Computed values

Formula  Symmetry  Case  Method  Remark  Result
cubic Sc2O3  Ia-3  Pd at an interstitial site  G0W0@r2SCAN + r2SCAN relaxation energies  a lower state may be missing; less sure for a partly filled d or f shell; the host's gap may be too narrow; not converged with the cell's size; not checked against measurements  (+/0) donor level above the valence band 3.08 eV
SiO2 on (001)-oriented Si with 1.5% compressive biaxial strain applied  -  Si vacancy (charge 0; 7.7 Å into the Si from the interface; nearest its centre are Si at 1.9 Å, Si at 2.0 Å and Si at 2.1 Å) in a stack  PBEsol on HSE06 geometries  atoms' shifts narrowly missed their lab check; one small model of the interface  defect-induced Si 2p core-level binding energy shift (initial-state approximation, mean of 6 atoms at 3.8 Å from the defect centre, lower-valued of 2 groups there) -0.04 eV; defect-induced ΔE_B(Si 2p) (initial state, one atom 3.8 Å from the defect center, higher of 2 distinct values there) 0.01 eV; Si 2p ΔBE due to the defect (initial state, single atom, r = 3.9 Å from the defect centre) -0.05 eV; Si 2p ΔBE due to the defect (initial state, single atom, r = 4.3 Å from the defect centre) -0.02 eV
a-InGaZnO4 (low density, 5.24 g/cc)  -  O atom (neighbours Ga at 1.91 Å (which has 4 O), Zn at 2.08 Å (5 O), In at 2.16 Å (6 O), In at 2.16 Å (5 O)), defect-free quenched configuration #6, spectral broadening 1 eV, measured ZnO peak used as the energy calibration standard  r2SCAN with a full core hole  not checked against measurements; a learned potential made the glass  O K-edge XAS peak cross-section (1st of 4 peaks) 0.87 Mb; X-ray absorption cross-section σ at the 2nd of 4 O K-edge peaks 0.83 Mb; oxygen K-edge X-ray absorption cross section at peak 3 of 4 0.84 Mb; photoabsorption cross-section σ at O K-edge peak 4 of 4 0.35 Mb
a bilayer of GaSe-type Ga2SSe (Se-Ga-Ga-S from the bottom) on PtSe2 sliding from AbC AccA to AbC BaaB stacking  -  sites lettered from the bottom, anions in capitals, strained to a common lattice  r2SCAN+rVV10  not checked against measurements  interlayer binding energy (in AbC BaaB stacking) 16.88 meV/Å²; energy barrier to sliding out of AbC BaaB stacking 17.51 meV per unit cell; sliding barrier per area (out of AbC BaaB stacking) 1.497 meV/Å²; ΔE_s per unit cell, starting from AbC AccA stacking 14.02 meV per unit cell
entrance-channel complex of the gas-phase MoCl5 + SiH3OH → Mo(OSiH3)Cl4 + HCl reaction  -  doublet; second reactant: a molecular model of a lone silanol, in its smallest model; surface modeled: silica  ωB97X-D3(BJ)  -  r(H–Cl) for the bond made in the reaction 2.50 Å; Mayer bond order of the new H–Cl bond made by the reaction 0.02
ZrHfO4  Pc  complex of Hf-site Ti and Hf-site Sc, polar orthorhombic phase, Hf and Zr in alternate (001) planes, charge 0, spin 1/2, about C1 symmetry, nucleus: Zr with 7 O at 2.03 to 2.26 Å, 3.16 Å from the atom with the most spin  DD-PBE0 on HSE06 geometries  a lower, rearranged state exists  spin-up minus spin-down electron count in the atom's Voronoi cell -0.004 electrons
Si-terminated hexagonal MoSi2(10-11) with one Mo atom 1.2 Å below the surface replaced by S  -  S moves off-site on relaxation  r2SCAN+rVV10 on rescaled rev-vdW-DF2 geometries  the same calculation in rev-vdW-DF2 missed its lab check on pure metals  incorporation energy of S in place of Mo (vs. gaseous H2S less H2 for S, crystalline Mo for the removed atom) 0.83 eV; ΔE_seg (this site minus the equivalent site at 4.6 Å depth) -3.52 eV
the gas-phase ligand exchange B(CH3)3 + SiCl(CH3)3 → BCl(CH3)2 + Si(CH3)4  -  -  ωB97X-D3(BJ)  -  ΔS of reaction at 1 bar and 298 K -5.7 J/(mol K); ΔZPE of reaction 0.4 kJ mol⁻¹
diffusion of the pair of substitutional S and a vacancy on Co sites along the coincidence interface of Si-terminated CoSi2(111) with Ta-terminated WC-type TaN(0001)  -  7:12 coincidence cell, rotation angle 10.9°, TaN strained by -2.2% and -2.2%  DFT (PBEsol)  the same calculation in r2SCAN missed its lab check; an idealized interface; the defect's lowest form includes an antisite, and might come apart  segregation energy referenced to the identical defect in bulk CoSi2 (negative values favor segregation) -1.35 eV
bixbyite In2O3  Ia-3  Cd on In's site, on the In site with 6 O neighbours at a mean 2.19 Å, net spin 1 μB at charge 0 and 0 μB at charge -1  r2SCAN + one-dimensional multiphonon theory with HSE06 coupling  other routes probably dominate; such values missed their lab check badly, and real capture can be far faster  electron-capture cross section of the 0 charge state at 300 K, direct multiphonon process 1.9e-21 cm²
hydrogenated amorphous silicon carbide (SiC:H) with 42% H (modelled as Si40C44H60)  -  reaction Si-H + H2S → Si-SH + H2 of one molecule with one Si-H bond, mean over 3 typical bonds  rev-vdW-DF2 on r2SCAN+rVV10 geometries  barely checked against measurements; the glass is a bond-switching model; probably about 0.2 eV too low, to judge by coupled cluster on molecules  E(TS) − E(free molecule) − E(empty glass) 2.36 eV; activation energy E_a from the lowest-energy pre-reaction state at the bond 2.16 eV
pristine Rh(111)  -  band of the up-and-down vibration of H bonded to three Rh (one mode per cell) at the reacting site before the step Et* + H* → C2H6 (earlier: C2H6 dissociates at a bond to H), simulation cell of 1.0 nm²  DFT (PBEsol)  not checked against measurements  infrared intensity per cell for polarization perpendicular to the surface 0.1 km/mol
4H-SiC  P63mc  Cl on C's site next to Ti on Si's site, 4H polytype, charge +1, spin 1, on the quasi-cubic site of C and the quasi-cubic site of Si, about Cs symmetry, nucleus: Si with 3 C at 1.83 to 1.84 Å and 2 Si at 2.61 to 2.62 Å, 4.14 Å from the atom with the most spin  PBEsol on HSE06 geometries  the ground state is unsure  spin-up minus spin-down electron count in the atom's Voronoi cell 0.291 electrons
amorphous indium gallium zinc oxide with an atomic ratio of In:Ga:Zn = 2:1:3  -  Zn atom (bonded to 5 O; 2.41 Å from the defect) at interstitial H (charge +1; as a hydroxyl; nearest metals Zn at 2.2 Å, Zn at 2.4 Å, Zn at 2.4 Å, Zn at 2.5 Å and Zn at 3.2 Å)  r2SCAN meta-GGA  such values missed their lab check; a learned potential made the glass; includes a lasting rearrangement of the glass  ⁶⁷Zn NMR quadrupolar coupling parameter C_Q -20.6 MHz; η (EFG) 0.83
bare Al(111) surface  -  C atom (in C3NiO3; bonded to O and Ni; one of 3 alike) of the adsorbed product of the step Ni(CO)4 → Ni(CO)3* + CO*, surface concentration Γ = 0.91 nm⁻²  r2SCAN ΔSCF on r2SCAN+rVV10 geometries  its lab check passed, but had no case like this; the product may have lower forms  C 1s binding energy (referenced to the Fermi level, calibrated to one measured line) 286.49 eV
In-doped Si3Ge (P-4m2, 3.12% of Ge sites substituted, 3.8×10²⁰ cm⁻³)  -  ordered alloy, periodic dopants in charge state q = 0, undoped lattice parameters from r2SCAN, w/o SOC  r2SCAN meta-GGA  not checked against measurements  free-hole count per dopant 1